DFT results

formula, symmetry, method, remark, result
P2 Rh5 Y2, P4/mmm, GGA-PBEsol, doubtful, density of electronic states g(E) within roughly 0.2 eV on either side of the Fermi level 0.473 states/eV per atom
Li2 Pt1 Sr1, Cmcm, GGA-PBEsol, -, bulk modulus 34 GPa
Al1 Ca1 Ir1 Ti1, P4₂22, r²SCAN+rVV10, doubtful: it includes the strain energy of another functional's geometry, energy relative to the F4̄3m ordering 104.9 meV per atom
Pb2GeCl6, R-3m, rVV10, -, bulk modulus 21 GPa